Compound & Space group & Theory & Remark & Formation energy referenced to the F-43m phases of LiCdAs and LiZnAs [meV per atom] \\
\hline
cubic Li4ZnCd3As4 & #215 & rSCAN & doubtful: it includes the strain energy of another functional's geometry & 5.645 \\